Computed values

[HSE06+D3(BJ)] InAl₅N₆ (P3m1), Ge on the Al site (GeAl) (site 1 of 5), with 20% germanium (remark: doubtful): net spin moment of the cell = 0.040 μB, largest spin moment on one atom = 0.015 μB
[rVV10] alpha-MoCl₃, neutral vacancy on the Mo sublattice (VMo), 32-site supercell: net spin moment of the cell = 0.000 μB, largest spin moment on one atom = 1.354 μB
[GGA-PBE] ordered Hf₀.₇₅Zr₀.₂₅O₂ (Pmm2), Nb on the Hf site (NbHf) (site 2 of 2), sublattice concentration 1/6: net spin moment of the cell = 1 μB, largest spin moment on one atom = 0.740 μB
[GGA-PBEsol] alpha-cristobalite SiO₂, neutral H interstitial defect (Hᵢ), 24-site supercell: net spin moment of the cell = 1 μB
[GGA-PBEsol] ordered Ge₁.₅Si₁.₅N₄ (C2), neutral vacancy on the Si sublattice (VSi) (site 1 of 2), 28-site supercell: net spin moment of the cell = 4.001 μB, largest spin moment on one atom = 0.489 μB
[HSE03] 1T-HfSe2 (P-3m1), Sb substituting for Se, 1 in 18: net spin moment of the cell = 1 μB, largest spin moment on one atom = 0.264 μB
[GGA-PBEsol] In3GaS6 (R3), Ge substituting for In (site 3 of 3), 1 in 9 (remark: doubtful: the moment doesn't fit the electron count, so bands are partly filled on this k-mesh): net spin moment of the cell = 0.875 μB, largest spin moment on one atom = 0.120 μB
[LDA] MgCdZn₂O₄ (Pm), neutral vacancy on the Cd sublattice (VCd), 32-site supercell: net spin moment of the cell = 1.949 μB, largest spin moment on one atom = 0.267 μB
[LDA] cadmium dolomite (MgCdC₂O₆), Al on the C site (AlC), sublattice concentration 1/8 (remark: doubtful): net spin moment of the cell = 0.000 μB, largest spin moment on one atom = 0.000 μB
[RPBE] InAl₅P₆ (P3m1), C on the P site (CP) (site 3 of 6), with 4.17% carbon (remark: doubtful): net spin moment of the cell = 0.076 μB, largest spin moment on one atom = 0.006 μB
[GGA-PBEsol] Ga4SbAs3 (P3m1), Ge substituting for Ga (site 3 of 4), 1 in 16 (remark: doubtful): net spin moment of the cell = 0.145 μB, largest spin moment on one atom = 0.013 μB
[r²SCAN] YBi₂O₄Cl (P4/mmm), S on the Cl site (SCl), sublattice concentration 1/4: net spin moment of the cell = 1 μB, largest spin moment on one atom = 0.360 μB
[r²SCAN+rVV10] Rb₂MnS₂ (Ibam), Au on the Mn site (AuMn), sublattice concentration 1/6 (remark: not the ground state): net spin moment of the cell = 24 μB, largest spin moment on one atom = 4.151 μB
[GGA-PBE] HfTiZr₂O₈ (Fmm2), Y on the Zr site (YZr), sublattice concentration 1/4: net spin moment of the cell = 0.993 μB, largest spin moment on one atom = 0.094 μB
[GGA-PBEsol] zinc-blende InSb (F-43m), neutral In-on-Sb antisite, 32-atom cell (remark: doubtful: the moment doesn't fit the electron count, so bands are partly filled on this k-mesh): net spin moment of the cell = 0.915 μB, largest spin moment on one atom = 0.096 μB
[GGA-PBE] In2GaAsSb2 (Pm), neutral In-on-As antisite (next to 2 Ga and 2 In), 24-atom cell (remark: doubtful): net spin moment of the cell = 0.217 μB, largest spin moment on one atom = 0.025 μB